compound & symmetry & theory & result \\
\hline
InRuHf2 & P4/mmm, No. 123 & r²SCAN & absolute value of eQV_zz/h at the ruthenium nucleus 35.9 MHz; highest zero-field quadrupole resonance frequency of the Ru nuclei 10.8 MHz; electric field gradient Vzz at In -7.82 ×10²¹ V/m²; EFG asymmetry (In) 0.00; absolute value of eQV_zz/h at the indium nucleus 146 MHz; highest zero-field quadrupole resonance frequency of the In nuclei 24.3 MHz \\
Hf4GaP & I422 & r²SCAN & nearest-neighbour Ga–P distance 2.61 angstrom; nearest-neighbour Hf–Ga distance 2.79 angstrom \\
Ir5CoTa2 & Amm2, No. 38 & r²SCAN & formation energy per atom -0.6 eV/atom \\
Al12Ni6Ca & R-3m, No. 166 & r²SCAN & ε2^inter(3 eV) 18; ε2^inter(5 eV) 7.5 \\
Y4Te3S4 & C2/m, No. 12 & r2SCAN+rVV10 & electron effective mass for density of states calculations 1.1 m_e; effective density of states in the conduction band at 300 K 2.9e+19 cm^-3; ΔE to next CB 0.77 eV; effective hole mass 0.76 m_e; hole density-of-states effective mass 2.0 m_e; effective density of states at the valence band edge at 300 K 6.9e+19 cm^-3 \\
Sn4IrRhCa2 & Amm2, No. 38 & r²SCAN & nearest-neighbour Rh–Sn distance 2.72 angstrom; nearest-neighbour Ir–Sn distance 2.74 angstrom; nearest-neighbour Ca–Rh distance 3.01 angstrom; nearest-neighbour Ca–Ir distance 3.03 angstrom \\
VLi2HO2 & P-3m1, No. 164 & r²SCAN & electron effective mass in the ab plane 4.5 m_e; electron mass parallel to the c-axis 46 m_e \\
CoTaB & Pmmn, No. 59 & r²SCAN & average Bader volume of Ta 12.0 Å^3; average Bader volume of Co 10.7 Å^3; average Bader volume of B 9.8 Å^3 \\